HSE06 ΔSCF on HSE06+D3(BJ) geometries predicts that an S atom (bonded to 3 Mo at 2.39 Å; 1.5 Å into the monolayer MoS2 from the interface) in a stack of h-BN on monolayer MoS2 (remark: atoms' shifts narrowly missed their lab check; one small model of the interface) has a core-level S 2p binding-energy shift (relative to the mean line inside the monolayer MoS2) of 0.00 eV.
HSE06 ΔSCF on r²SCAN geometries predicts that the O<sub>i</sub>–S<sub>O</sub> complex in alpha-quartz silica (charge -2, atom: S with 1 Si at 1.97 Å, part of the defect) (remark: such values missed their lab check, which had only other elements) has a S 2p XPS chemical shift vs. S on the O site (q = 0) of -4.10 eV.